Calculated properties

| formula | symmetry | case | method | result |
|---|---|---|---|---|
| Hf4TlC3 | P63/mmc | - | r²SCAN | K$_0$ 174 GPa |
| Ni3Zn | Pm-3m | - | r²SCAN | net magnetic moment μ 0.37 μ_B/atom |
| FeMoO4Cl | P4/nmm | - | r2SCAN+U+rVV10 | K$_0$ 47 GPa |
| Hf2N | Pnnm | no spin | r²SCAN | density 13.41 g/cm^3; cohesion energy 7.19 eV atom⁻¹; N(E$_F$) 0.375 per eV per atom |